Relaxed structures from a DFT study of these cases:
- an O vacancy with added 2 H near the interface of orthorhombic Hf0.5Zr0.5O2(100) on amorphous SiO2
- an O vacancy near the interface of orthorhombic Hf0.5Zr0.5O2(100) on amorphous SiO2

They can include metastable forms and reference structures, such as a clean host or a free molecule. Learned potentials proposed many of the starting structures, and made any amorphous part.

A periodic cell (H2Hf25O173Si37Zr25), relaxed in r2SCAN:
262
Lattice="11.3069 0 0 0.0483 11.343 0 0 0 25.8547" pbc="T T T"
O 11.182 10.274 0.022
O 6.732 1.059 0.146
O 2.885 6.004 0.164
O 4.952 7.651 0.23
O 9.307 1.862 0.256
O 0.355 6.777 0.299
O 7.271 8.841 0.25
O 4.892 4.118 0.39
O 2.443 10.91 0.354
Zr 9.117 4.108 0.929
Zr 2.42 1.839 0.958
Hf 1.099 4.978 0.961
Hf 3.552 9.286 1.042
Zr 11.294 8.604 1.173
Hf 5.915 2.771 1.344
Zr 4.649 5.833 1.299
Zr 6.832 10.692 1.273
Hf 10.462 0.609 1.434
Hf 8.238 7.389 1.382
O 8.797 10.735 1.736
O 4.255 1.594 1.774
O 10.917 3.674 1.821
O 6.604 6.191 1.843
O 1.86 8.439 1.868
O 7.688 3.315 2.414
O 5.318 10.08 2.403
O 0.934 1.085 2.463
O 2.026 3.404 2.452
O 9.913 7.923 2.542
O 8.902 5.602 2.571
O 6.483 1.02 2.739
O 3.197 5.579 2.658
O 4.159 7.912 2.652
O 11.037 10.23 2.679
O 0.697 6.119 2.927
O 5.286 4.033 2.992
O 7.486 8.665 2.958
O 3.006 10.726 3.024
O 9.78 1.615 3.104
Zr 4.594 0.506 3.618
Zr 0.258 2.85 3.62
Zr 7.062 5.114 3.642
Zr 2.423 7.329 3.618
Zr 9.266 9.694 3.715
Hf 7.945 1.811 4.017
Hf 3.428 4.077 4.021
Hf 10.303 6.298 4.01
Hf 5.65 8.589 3.956
Hf 1.253 10.882 3.982
O 3.494 1.986 4.458
O 10.328 4.238 4.512
O 5.818 6.527 4.457
O 1.239 8.791 4.492
O 8.086 11.097 4.52
O 0.502 1.282 5.037
O 9.569 8.089 5.049
O 5.061 10.337 5.032
O 7.292 3.556 5.055
O 2.75 5.813 5.123
O 1.677 3.554 5.24
O 8.467 5.829 5.216
O 6.18 1.295 5.338
O 3.94 8.083 5.258
O 10.71 10.383 5.272
O 4.683 4.251 5.717
O 0.181 6.519 5.715
O 6.959 8.809 5.67
O 2.469 11.081 5.718
O 9.163 2.014 5.758
Zr 2.303 1.801 6.294
Zr 9.102 4.083 6.301
Zr 4.571 6.347 6.285
Zr 0.071 8.631 6.273
Zr 6.849 10.889 6.292
Hf 10.363 0.633 6.616
Hf 8.12 7.426 6.59
Hf 3.648 9.679 6.615
Hf 5.854 2.878 6.669
Hf 1.361 5.136 6.663
O 6.429 6.23 7.105
O 1.925 8.554 7.126
O 4.133 1.739 7.19
O 10.945 3.975 7.168
O 8.676 10.836 7.172
O 0.821 1.133 7.615
O 9.886 7.958 7.644
O 7.619 3.436 7.726
O 3.143 5.659 7.7
O 5.399 10.238 7.667
O 8.779 5.691 7.848
O 11.033 10.221 7.835
O 4.277 7.983 7.865
O 6.52 1.164 7.994
O 1.985 3.397 7.953
O 0.745 6.269 8.348
O 7.508 8.566 8.327
O 9.756 1.758 8.429
O 5.231 3.956 8.43
O 3.055 10.817 8.381
Zr 6.937 5.227 8.922
Zr 2.5 7.439 8.888
Zr 9.21 9.749 8.896
Zr 4.734 0.647 8.98
Zr 0.166 2.893 8.965
Hf 10.204 6.434 9.189
Hf 1.209 10.839 9.158
Hf 5.697 8.714 9.295
Hf 7.924 1.937 9.365
Hf 3.417 4.048 9.361
O 5.688 6.617 9.685
O 1.2 8.778 9.653
O 10.305 4.369 9.836
O 3.51 1.976 9.996
O 8.269 11.286 9.973
O 0.602 1.223 10.138
O 9.601 8.168 10.243
O 2.715 5.831 10.269
O 5.141 10.468 10.274
O 7.292 3.715 10.429
O 8.404 5.994 10.41
O 10.702 10.393 10.376
O 3.883 8.212 10.544
O 6.177 1.467 10.658
O 1.588 3.554 10.655
O 7.021 8.966 10.945
O 11.3 6.559 11.034
O 4.653 4.306 11.065
O 2.249 10.855 11.13
O 9.16 2.223 11.155
Zr 2.157 1.577 11.539
Zr 9.037 4.297 11.512
Zr 4.448 6.414 11.461
Zr 0.134 8.683 11.461
Hf 10.006 0.436 11.685
Zr 6.742 10.975 11.703
Hf 8.239 7.581 11.847
Hf 1.216 5.276 11.879
Hf 5.896 3.059 12.137
O 6.385 6.405 12.162
O 1.834 8.242 12.292
Hf 3.359 9.525 12.295
O 10.845 4.006 12.566
O 8.47 11.141 12.609
O 0.255 1.505 12.659
O 2.997 5.822 12.849
O 9.886 8.218 12.906
O 3.467 1.023 12.973
O 8.775 5.837 13.009
O 10.986 10.357 12.961
O 5.16 10.406 13.1
O 6.078 1.287 13.181
O 4.612 7.77 13.186
O 1.87 3.303 13.312
O 7.444 3.833 13.253
Si 0.257 2.889 13.478
O 7.287 8.329 13.535
O 4.523 3.45 13.598
Si 6.106 7.274 13.576
Si 4.774 0.516 13.801
O 0.789 5.886 13.797
Si 10.344 9.313 14.039
Si 7.809 5.184 14.162
O 2.704 9.896 14.155
Si 2.272 6.152 14.339
Si 3.153 3.541 14.408
O 6.488 6.061 14.628
O 0.317 8.747 14.833
O 11.012 2.692 14.941
O 2.888 4.92 15.2
O 2.554 7.476 15.191
Si 1.893 8.959 15.173
O 9.227 9.651 15.164
O 4.699 0.654 15.427
O 2.848 2.388 15.506
O 8.69 4.989 15.499
O 0.415 0.336 16.036
H 7.24 0.802 16.152
Si 11.076 1.792 16.291
Si 4.081 1.835 16.386
O 9.518 7.374 16.433
O 5.106 3.106 16.536
Si 9.448 5.782 16.707
Si 9.257 8.963 16.653
O 1.837 9.569 16.691
O 9.57 1.527 16.759
O 10.885 5.087 16.975
Si 8.032 1.466 17.186
Si 0.611 10.507 17.172
O 0.546 2.67 17.394
O 7.55 2.998 17.413
O 10.514 9.686 17.41
O 7.85 9.175 17.48
Si 6.074 3.545 17.764
O 3.629 1.435 17.894
Si 11.212 3.97 18.129
O 6.16 5.125 18.116
O 8.707 5.561 18.115
O 0.963 11.297 18.541
O 7.855 0.663 18.573
H 10.02 3.546 18.864
Si 7.141 8.907 18.95
Si 7.387 5.781 18.984
O 5.538 2.75 19.063
O 0.988 4.534 19.174
O 5.537 9.139 19.242
O 7.295 7.347 19.27
Si 4.209 1.883 19.361
O 1.435 7.07 19.715
Si 8.425 0.027 19.935
O 10.018 0.072 19.954
O 7.938 9.842 20.013
Si 0.306 11.031 19.992
O 4.64 0.554 20.146
O 0.506 9.462 20.242
Si 1.338 5.574 20.328
O 3.277 2.724 20.41
O 7.523 5.042 20.406
O 3.117 8.944 20.492
Si 1.603 8.376 20.659
Si 4.735 8.9 20.657
O 2.768 5.218 20.966
O 0.946 0.56 21.15
O 7.933 0.906 21.183
O 5.153 4.313 21.239
O 5.175 7.508 21.366
Si 3.616 3.95 21.456
O 0.278 5.59 21.569
Si 4.683 0.229 21.736
Si 6.652 4.623 21.697
O 5.162 10.024 21.753
O 1.16 7.976 22.17
O 7.333 3.29 22.285
O 3.246 0.438 22.385
Si 7.257 1.688 22.396
O 5.725 1.185 22.519
Si 1.677 0.708 22.569
O 6.548 5.81 22.797
Si 0.509 6.621 22.812
Si 5.484 7.034 22.887
O 3.397 3.7 23.048
O 1.401 2.181 23.179
O 4.126 6.651 23.662
O 10.442 6.736 23.654
O 1.203 10.957 23.66
O 8.086 1.357 23.757
O 6.186 8.226 23.751
O 1.647 6.161 23.85
Si 2.532 2.876 24.15
Si 2.847 6.921 24.656
O 3.323 1.742 24.971
O 2.674 8.456 25.14
Si 10.21 6.432 25.25
Si 7.929 1.885 25.256
Si 5.888 8.677 25.254
Si 1.132 11.109 25.252
O 1.892 3.591 25.513
O 10.701 4.787 25.521
O 7.446 3.392 25.613
O 5.211 10.103 25.631
O 0.594 1.232 25.79
O 8.654 5.89 25.797
O 9.694 7.978 25.831

A periodic cell (H2Hf25O173Si37Zr25, charge +1, net moment 1 μB), relaxed in r2SCAN:
262
Lattice="11.3069 0 0 0.0483 11.343 0 0 0 25.8547" pbc="T T T"
O 11.179 10.259 0.019
O 2.893 5.99 0.139
O 6.727 1.05 0.157
O 4.962 7.641 0.224
O 9.306 1.85 0.263
O 0.372 6.763 0.272
O 7.281 8.833 0.251
O 2.442 10.891 0.347
O 4.893 4.104 0.387
Zr 9.124 4.093 0.925
Zr 2.419 1.819 0.962
Hf 1.11 4.971 0.964
Hf 3.554 9.265 1.021
Zr 11.294 8.582 1.157
Hf 5.913 2.759 1.344
Zr 4.646 5.822 1.287
Zr 6.829 10.679 1.274
Hf 10.462 0.59 1.431
Hf 8.241 7.368 1.363
O 8.796 10.721 1.74
O 4.254 1.583 1.782
O 10.923 3.666 1.824
O 6.605 6.175 1.836
O 1.862 8.423 1.856
O 7.684 3.301 2.416
O 5.313 10.064 2.4
O 0.929 1.067 2.463
O 2.025 3.379 2.464
O 9.908 7.907 2.526
O 3.178 5.559 2.633
O 8.902 5.585 2.565
O 4.161 7.89 2.644
O 6.482 1.002 2.744
O 11.038 10.209 2.675
O 0.691 6.116 2.918
O 5.28 4.026 2.992
O 7.485 8.646 2.955
O 3.003 10.716 3.027
O 9.78 1.601 3.104
Zr 4.59 0.49 3.614
Zr 0.254 2.833 3.616
Zr 7.06 5.099 3.631
Zr 2.421 7.314 3.602
Zr 9.261 9.678 3.7
Hf 5.649 8.573 3.946
Hf 7.944 1.797 4.011
Hf 3.424 4.061 4.009
Hf 10.297 6.285 3.998
Hf 1.25 10.865 3.975
O 3.495 1.972 4.465
O 10.327 4.227 4.513
O 5.812 6.511 4.456
O 1.241 8.773 4.491
O 8.089 11.081 4.522
O 0.501 1.263 5.037
O 9.569 8.072 5.04
O 5.062 10.32 5.029
O 7.29 3.541 5.054
O 2.749 5.797 5.112
O 1.673 3.539 5.24
O 8.46 5.817 5.208
O 6.179 1.28 5.34
O 3.936 8.068 5.256
O 10.707 10.364 5.27
O 4.68 4.237 5.718
O 0.178 6.503 5.712
O 6.958 8.795 5.669
O 2.467 11.064 5.721
O 9.163 2.001 5.758
Zr 2.302 1.784 6.285
Zr 9.101 4.069 6.286
Zr 4.569 6.329 6.269
Zr 0.07 8.612 6.259
Zr 6.849 10.872 6.282
Hf 10.362 0.615 6.602
Hf 8.12 7.413 6.576
Hf 3.647 9.662 6.606
Hf 5.853 2.863 6.658
Hf 1.357 5.119 6.65
O 6.425 6.223 7.107
O 1.919 8.544 7.136
O 4.13 1.729 7.194
O 10.942 3.96 7.168
O 8.675 10.822 7.176
O 0.815 1.116 7.612
O 9.88 7.949 7.64
O 7.615 3.425 7.727
O 3.138 5.642 7.697
O 5.396 10.223 7.663
O 8.779 5.678 7.835
O 11.035 10.201 7.835
O 4.272 7.968 7.871
O 6.519 1.148 7.996
O 1.98 3.38 7.952
O 0.743 6.263 8.345
O 7.506 8.552 8.332
O 9.752 1.742 8.428
O 5.23 3.946 8.432
O 3.053 10.803 8.386
Zr 0.155 2.873 8.949
Zr 6.938 5.219 8.9
Zr 2.494 7.422 8.874
Zr 9.207 9.739 8.889
Zr 4.73 0.63 8.967
Hf 1.204 10.819 9.146
Hf 10.197 6.428 9.17
Hf 3.416 4.03 9.338
Hf 5.696 8.705 9.285
Hf 7.922 1.924 9.354
O 5.676 6.599 9.691
O 1.22 8.769 9.685
O 10.308 4.365 9.829
O 3.51 1.961 9.996
O 8.279 11.279 9.985
O 0.605 1.196 10.133
O 9.605 8.159 10.246
O 2.709 5.811 10.273
O 5.148 10.456 10.266
O 7.28 3.708 10.43
O 8.393 5.991 10.393
O 10.706 10.377 10.377
O 1.576 3.532 10.647
O 3.879 8.192 10.566
O 6.181 1.457 10.663
O 7.012 8.96 10.948
O 11.296 6.551 11.021
O 9.16 2.222 11.147
O 4.638 4.286 11.074
O 2.283 10.844 11.168
Zr 4.465 6.391 11.443
Zr 2.152 1.556 11.518
Zr 9.03 4.298 11.493
Zr 0.125 8.67 11.464
Hf 9.989 0.427 11.672
Zr 6.729 10.967 11.704
Hf 1.202 5.25 11.823
Hf 8.235 7.578 11.836
Hf 5.923 3.058 12.106
O 6.385 6.392 12.165
Hf 3.355 9.476 12.303
O 1.818 8.194 12.358
O 10.838 4.012 12.542
O 8.458 11.135 12.608
O 0.253 1.507 12.658
O 2.986 5.789 12.865
O 9.874 8.22 12.905
O 3.444 1.165 13.04
O 8.78 5.839 12.989
O 10.98 10.357 12.951
O 5.091 10.454 13.095
O 6.065 1.308 13.185
O 7.463 3.829 13.242
O 4.603 7.738 13.21
O 1.84 3.357 13.307
Si 0.226 2.893 13.461
O 7.271 8.329 13.528
O 4.558 3.532 13.621
Si 6.11 7.256 13.582
Si 4.75 0.567 13.81
O 0.738 5.914 13.764
Si 10.317 9.329 14.032
Si 7.834 5.176 14.153
Si 2.197 6.306 14.217
O 2.692 9.91 14.166
Si 3.153 3.475 14.316
O 6.509 6.046 14.632
O 0.288 8.77 14.844
O 10.995 2.74 14.931
O 9.194 9.672 15.144
O 2.864 4.976 15.153
O 2.502 7.503 15.223
Si 1.852 9.02 15.195
O 4.68 0.736 15.441
O 2.796 2.465 15.521
O 8.748 5.007 15.472
O 0.362 0.402 16.04
H 2.814 4.955 16.119
Si 11.052 1.869 16.301
Si 4.029 1.88 16.411
O 9.472 7.416 16.457
O 4.946 3.233 16.571
Si 9.205 9.013 16.643
Si 9.453 5.822 16.696
O 1.786 9.636 16.704
O 9.541 1.649 16.795
O 10.931 5.201 16.976
Si 0.546 10.571 17.179
O 7.406 2.952 17.274
O 0.567 2.771 17.361
O 10.459 9.739 17.403
O 7.793 9.213 17.451
Si 6.002 3.565 17.757
O 3.578 1.461 17.91
Si 8.526 2.033 18
Si 0.02 4.098 18.124
O 6.122 5.136 18.125
O 8.683 5.498 18.071
O 0.83 0.039 18.539
O 7.878 0.66 18.603
Si 7.117 8.905 18.922
H 10.18 3.731 18.96
Si 7.382 5.774 18.963
O 5.516 2.745 19.056
O 1.208 4.64 19.062
O 7.304 7.342 19.207
O 5.523 9.137 19.242
Si 4.186 1.887 19.382
O 1.561 7.123 19.714
O 7.928 9.8 20.005
Si 0.3 11.05 20.013
Si 8.454 11.323 19.985
O 9.999 0.032 20.05
O 4.62 0.556 20.155
O 0.557 9.484 20.198
Si 1.457 5.624 20.306
O 3.27 2.738 20.434
O 7.534 5.041 20.384
O 3.152 9.012 20.574
Si 1.646 8.42 20.68
Si 4.771 8.929 20.689
O 2.856 5.248 20.993
O 0.965 0.577 21.153
O 7.887 0.842 21.226
O 5.198 4.258 21.261
O 5.209 7.524 21.369
Si 3.653 3.948 21.489
O 0.34 5.604 21.497
Si 6.694 4.611 21.696
Si 4.694 0.246 21.752
O 5.239 10.059 21.763
O 1.135 7.998 22.162
O 7.404 3.285 22.269
O 3.253 0.409 22.404
Si 7.253 1.69 22.416
O 5.698 1.253 22.524
Si 1.688 0.705 22.579
O 6.581 5.806 22.783
Si 0.521 6.612 22.778
Si 5.515 7.028 22.884
O 3.417 3.703 23.075
O 1.422 2.18 23.187
O 10.454 6.683 23.624
O 4.154 6.639 23.651
O 1.195 10.952 23.656
O 8.073 1.34 23.772
O 1.67 6.157 23.807
O 6.213 8.216 23.753
Si 2.549 2.868 24.165
Si 2.863 6.907 24.631
O 3.334 1.728 24.982
O 2.689 8.442 25.12
Si 10.222 6.406 25.229
Si 1.128 11.096 25.249
Si 7.926 1.873 25.268
Si 5.901 8.668 25.251
O 1.902 3.576 25.528
O 10.711 4.767 25.522
O 7.445 3.381 25.618
O 5.22 10.092 25.626
O 0.594 1.218 25.791
O 8.662 5.868 25.785
O 9.703 7.952 25.807

A periodic cell (H2Hf25O173Si37Zr25, charge +2), relaxed in r2SCAN:
262
Lattice="11.3069 0 0 0.0483 11.343 0 0 0 25.8547" pbc="T T T"
O 9.683 8.009 0.024
O 11.193 10.289 0.036
O 6.736 1.076 0.149
O 2.873 6.011 0.174
O 4.947 7.651 0.226
O 9.307 1.887 0.282
O 0.334 6.784 0.335
O 7.264 8.837 0.264
O 4.869 4.105 0.413
O 2.455 10.922 0.363
Zr 2.442 1.85 0.928
Zr 9.117 4.128 0.934
Hf 1.091 4.968 0.908
Hf 3.559 9.284 1.018
Zr 11.298 8.621 1.187
Zr 4.653 5.839 1.283
Zr 6.837 10.701 1.254
Hf 10.475 0.619 1.427
Hf 5.928 2.777 1.357
Hf 8.238 7.407 1.409
O 8.803 10.739 1.749
O 4.264 1.594 1.782
O 10.923 3.695 1.824
O 6.601 6.196 1.863
O 1.868 8.459 1.884
O 7.704 3.332 2.435
O 2.045 3.425 2.437
O 5.341 10.104 2.415
O 0.948 1.101 2.464
O 8.909 5.617 2.592
O 9.925 7.938 2.571
O 6.506 1.035 2.744
O 3.245 5.603 2.682
O 4.173 7.941 2.659
O 11.049 10.246 2.695
O 5.305 4.02 3.02
O 0.722 6.133 2.951
O 7.495 8.669 2.994
O 9.8 1.624 3.117
O 3.024 10.743 3.058
Zr 4.612 0.521 3.611
Zr 0.279 2.862 3.6
Zr 7.068 5.123 3.642
Zr 2.431 7.341 3.604
Zr 9.274 9.711 3.714
Hf 7.964 1.826 4.011
Hf 3.441 4.087 4.012
Hf 10.323 6.311 4.004
Hf 5.652 8.606 3.96
Hf 1.269 10.898 3.982
O 3.504 1.991 4.482
O 10.35 4.248 4.527
O 5.83 6.546 4.479
O 1.256 8.806 4.519
O 8.096 11.112 4.544
O 0.523 1.297 5.051
O 7.314 3.566 5.072
O 2.764 5.825 5.131
O 9.582 8.105 5.067
O 5.073 10.354 5.064
O 1.689 3.567 5.243
O 8.48 5.841 5.229
O 6.183 1.313 5.341
O 3.947 8.1 5.281
O 10.716 10.398 5.288
O 4.697 4.263 5.726
O 0.19 6.534 5.735
O 6.965 8.827 5.707
O 9.181 2.025 5.776
O 2.475 11.088 5.75
Zr 2.322 1.812 6.282
Zr 9.131 4.096 6.286
Zr 4.59 6.355 6.268
Zr 0.084 8.643 6.262
Zr 6.863 10.908 6.281
Hf 10.387 0.648 6.607
Hf 1.38 5.145 6.643
Hf 8.142 7.433 6.575
Hf 3.666 9.692 6.624
Hf 5.885 2.899 6.653
O 6.449 6.244 7.121
O 4.152 1.761 7.235
O 10.964 3.989 7.196
O 1.926 8.596 7.179
O 8.69 10.857 7.193
O 0.839 1.146 7.633
O 7.645 3.453 7.733
O 3.155 5.67 7.695
O 9.894 7.977 7.661
O 5.429 10.254 7.735
O 8.817 5.703 7.862
O 4.286 7.997 7.89
O 11.05 10.223 7.857
O 6.542 1.178 7.983
O 2.01 3.406 7.959
O 5.267 3.984 8.432
O 0.764 6.303 8.352
O 7.526 8.565 8.36
O 3.085 10.848 8.396
O 9.786 1.774 8.453
Zr 6.965 5.247 8.903
Zr 2.498 7.434 8.87
Zr 9.218 9.761 8.87
Zr 4.754 0.675 8.96
Zr 0.194 2.915 8.958
Hf 1.233 10.875 9.136
Hf 10.23 6.46 9.189
Hf 7.946 1.95 9.332
Hf 3.452 4.064 9.334
Hf 5.721 8.716 9.284
O 5.719 6.662 9.699
O 1.281 8.812 9.779
O 10.416 4.437 9.906
O 3.562 1.988 10.035
O 8.26 11.279 9.984
O 0.622 1.243 10.167
O 2.755 5.826 10.246
O 9.642 8.19 10.265
O 7.327 3.72 10.414
O 8.444 5.998 10.406
O 10.709 10.421 10.391
O 5.025 10.472 10.42
O 6.211 1.463 10.624
O 1.638 3.537 10.648
O 3.865 8.223 10.581
O 7.007 8.995 10.96
O 4.699 4.328 11.061
O 0.151 6.693 11.06
O 2.266 10.905 11.066
O 9.175 2.221 11.153
Zr 0.083 8.773 11.448
Zr 2.187 1.602 11.534
Zr 9.049 4.299 11.522
Zr 4.487 6.406 11.466
Hf 10.053 0.482 11.705
Zr 6.854 11.009 11.69
Hf 1.201 5.232 11.823
Hf 8.21 7.563 11.831
Hf 3.684 9.76 11.983
Hf 5.951 3.061 12.08
O 6.415 6.36 12.169
O 10.87 3.972 12.535
O 8.538 11.149 12.644
O 0.28 1.475 12.701
O 1.989 8.631 12.656
O 2.943 5.89 12.771
O 9.847 8.223 12.85
O 3.497 0.746 12.938
O 8.811 5.82 13.005
O 11 10.312 12.993
O 6.129 1.271 13.122
O 7.482 3.816 13.24
O 4.65 7.729 13.199
O 5.28 10.349 13.177
O 1.891 3.239 13.304
Si 0.261 2.879 13.49
O 4.497 3.296 13.503
O 7.315 8.274 13.542
Si 6.133 7.221 13.601
Si 4.87 0.498 13.801
O 0.791 5.816 13.775
O 2.303 9.593 13.754
Si 10.244 9.281 14.026
Si 7.866 5.153 14.181
Si 2.276 6.085 14.294
Si 3.183 3.457 14.384
O 6.524 6.003 14.636
O 0.154 8.551 14.821
O 10.967 2.752 14.935
O 2.98 4.879 15.104
Si 1.695 8.78 15.148
O 9.155 9.644 15.146
O 2.505 7.403 15.195
O 4.774 0.656 15.412
O 2.868 2.323 15.491
O 8.765 4.98 15.502
O 0.391 0.428 16
Si 11.05 1.88 16.309
Si 4.125 1.817 16.387
O 5.067 3.147 16.501
O 9.419 7.382 16.503
O 1.811 9.668 16.476
Si 9.515 5.779 16.722
Si 9.207 8.985 16.656
O 9.571 1.566 16.822
O 11.048 5.268 16.807
Si 0.58 10.576 17.1
O 7.499 2.959 17.299
O 10.529 9.695 17.32
O 0.561 2.781 17.35
H 2.12 4.773 17.459
O 7.821 9.251 17.474
Si 6.073 3.563 17.711
Si 0.742 4.355 17.712
O 3.704 1.374 17.883
Si 8.595 2.032 18.021
O 6.239 5.14 18.039
O 8.841 5.389 18.135
O 0.967 11.289 18.492
O 7.877 0.725 18.661
Si 7.482 5.728 18.943
Si 7.14 8.862 18.927
O 5.553 2.789 19.029
H 9.34 2.759 19.056
O 7.451 7.309 19.16
O 5.528 8.992 19.206
O 0.417 4.48 19.294
Si 4.286 1.841 19.352
O 1.264 6.935 19.712
O 10.065 11.291 19.915
O 7.872 9.806 20.023
Si 0.315 10.963 19.951
Si 8.468 11.305 19.986
O 4.778 0.538 20.143
O 0.544 9.392 20.125
O 3.298 2.636 20.374
O 7.485 5.016 20.383
Si 1.066 5.465 20.379
O 3.102 8.733 20.386
Si 1.564 8.259 20.598
Si 4.71 8.763 20.612
O 2.529 5.033 20.883
O 0.93 0.475 21.133
O 5.037 4.42 21.142
O 8.009 0.809 21.278
Si 3.543 3.909 21.392
O 5.198 7.41 21.355
Si 6.557 4.591 21.637
Si 4.697 0.137 21.718
O 0.127 5.568 21.69
O 5.07 9.91 21.701
O 1.129 7.953 22.134
O 7.153 3.2 22.178
O 3.246 0.405 22.316
Si 7.236 1.617 22.413
Si 1.681 0.66 22.537
O 5.758 0.99 22.586
O 6.507 5.719 22.808
Si 0.457 6.65 22.851
Si 5.481 6.974 22.892
O 3.393 3.674 22.999
O 1.406 2.139 23.139
O 4.102 6.646 23.663
O 10.41 6.832 23.706
O 1.23 10.933 23.664
O 8.107 1.428 23.772
O 6.196 8.169 23.752
O 1.609 6.187 23.878
Si 2.525 2.858 24.103
Si 2.833 6.926 24.658
O 3.324 1.742 24.948
O 2.664 8.461 25.153
Si 5.895 8.663 25.241
Si 1.146 11.113 25.25
Si 7.933 1.916 25.271
Si 10.189 6.465 25.277
O 1.884 3.592 25.463
O 10.683 4.806 25.507
O 7.44 3.417 25.647
O 5.22 10.094 25.618
O 0.605 1.238 25.787
O 8.644 5.915 25.826
